Calculated properties

Within PET-MAD-S 1.6+D3(BJ) (machine-learned potential), LiCaCl3 (space group Cmc21) (+2.25% shear strain between [001] and [010]) is found to have an energy relative to the unstrained structure of 0.493 meV per atom and a τ of 0.334 GPa.
Sc2GeAt2 (space group R-3m) (-1% biaxial strain in the (0001) plane) was studied in r2SCAN+D3(BJ), where its energy relative to the unstrained structure equals 2.204 meV per atom and its mean in-plane stress σ∥ (positive = tensile) equals -1.059 GPa.
Within GFN1-xTB (tight binding), Pb5CdSe3Te3 (space group P3m1) (-3% biaxial strain in the (11-20) plane) is found to have an energy relative to the unstrained structure of 19.86 meV per atom and a mean in-plane stress σ∥ (positive = tensile) of -3.994 GPa.
Ca2SnO4 (space group Pbam) (+1.5% biaxial strain in the (001) plane) was studied in r2SCAN meta-GGA, where its energy relative to the unstrained structure equals 4.488 meV per atom and its mean in-plane stress σ∥ (positive = tensile) equals 3.866 GPa.
Within MACE-MPA-0 (machine-learned potential), magnesium cyanamide (space group R-3m, #166) (-1% biaxial strain in the (11-20) plane) is found to have an energy relative to the unstrained structure of 1.917 meV per atom and a mean in-plane stress σ∥ (positive = tensile) of -2.667 GPa.
Sn4Si9C (space group Cm, #8) (+0.8% uniaxial strain along [001]) was studied in HSE06 hybrid DFT, where its energy relative to the unstrained structure equals 0.660 meV per atom and its uniaxial stress σ (positive in tension) equals 1.260 GPa.
C3S2 (space group Cmce) (+1.5% shear strain between [100] and [010]) was studied in r2SCAN+D3(BJ), where its energy relative to the unstrained structure equals 0.047 meV per atom and its τ equals 0.046 GPa.
Sr3Ga3Ge2TaO14 (space group P321, #150) (+3% biaxial strain in the (0001) plane, other dimensions held) was studied in HSE06 hybrid DFT (remark: doubtful: two programs disagree under PBEsol), where its energy relative to the unstrained structure equals 15.34 meV per atom.